Calculated properties

r2SCAN+rVV10 gives a freestanding (010)-oriented antipolar Pbca ZrO2 thin film with a thickness of 4 cation layers (pristine surface, indexed using lattice parameters 10.1, 5.3 and 5.1 Å) (remark: not checked against measurements) a polar displacement of the cations relative to the anions in the film's middle (in-plane magnitude) of 0.153 Å and a polar displacement of the cations relative to the anions in the film's middle (out-of-plane magnitude) of 0.000 Å.
r2SCAN+rVV10 gives a freestanding (010)-oriented antipolar Pbca HfO2 thin film with a thickness of 4 cation layers (pristine surface, indexed using lattice parameters 10.0, 5.2 and 5.0 Å) (remark: not checked against measurements; it may have no barrier to the lower form; only metastable) a polar displacement of the cations relative to the anions in the film's middle (in-plane magnitude) of 0.152 Å and a polar displacement of the cations relative to the anions in the film's middle (out-of-plane magnitude) of 0.000 Å.
r2SCAN+rVV10 gives a vacuum-separated Hf0.5Zr0.5O2 (001) slab containing 2 cation layers and constructed from the monoclinic structure (space group P21/c) (alternating Hf/Zr layers, coverage of 2 H2O per 27 Å² surface cell on each side) (remark: not checked against measurements) a polar displacement of the cations relative to the anions in the film's middle (in-plane magnitude) of 0.029 Å and a polar displacement of the cations relative to the anions in the film's middle (out-of-plane magnitude) of 0.011 Å.